Calculations on a threefold-coordinated Si with two O and one Si neighbours and an unpaired dangling bond, near the SiO2/Si(001) interface (model 2) (0.9 Å into the amorphous SiO2 from interface 1, total charge 0, reaction: Si• + HF → Si-F + H) with r2SCAN + transition-state theory with a kT/h prefactor (remark: one path at one site in one model; a route with other bond changes is lower; the released atom ends up bonded, not free; an end point may not be fully relaxed; more than one step, with one saddle converged; not checked against measurements) yield a log10 kf (kf in s⁻¹, ZPE-corrected) at 125 °C of 3.6 and a log10 kf (kf in s⁻¹, ZPE-corrected) at 400 °C of 7.6.

With r2SCAN + transition-state theory with a kT/h prefactor, we obtain for an O_3≡Si• defect near the interface of SiO2 on the polar faces of 4H-SiC (4.6 Å into the amorphous SiO2 from interface 1, the Si face, (0001), of 4H-SiC against SiO2, total charge 0, reaction: Si-H + H′2 → Si-H′ + HH′) (remark: one path at one site in one model; the same calculation in HSE06 missed its lab check) a log10 kf (kf in s⁻¹, ZPE-corrected) at 125 °C of -23.3, a log10 kf (kf in s⁻¹, ZPE-corrected) at 400 °C of -8.3, a log10 k_−1 (k_−1 in s⁻¹, reverse step, ZPE-corrected) at 125 °C of -23.1 and a log10 k_−1 (k_−1 in s⁻¹, reverse step, ZPE-corrected) at 400 °C of -8.1.

With RPBE + transition-state theory with a kT/h prefactor, we obtain for a threefold-coordinated Si atom bonded to two O and one Si near the interface of SiO2 on Si0.75Ge0.25(110) strained to the in-plane lattice constant of Si (1.4 Å into the amorphous SiO2 from interface 1, total charge 0, reaction: Si-H → bare Si + H on a nearby anion) (remark: one path at one site in one model; the same calculation in HSE06 missed its lab check) a log10 kf (kf in s⁻¹, ZPE-corrected) at 125 °C of -25.4, a log10 kf (kf in s⁻¹, ZPE-corrected) at 400 °C of -9.5, a log10 k_−1 (k_−1 in s⁻¹, reverse step, ZPE-corrected) at 125 °C of 4.0 and a log10 k_−1 (k_−1 in s⁻¹, reverse step, ZPE-corrected) at 400 °C of 7.9.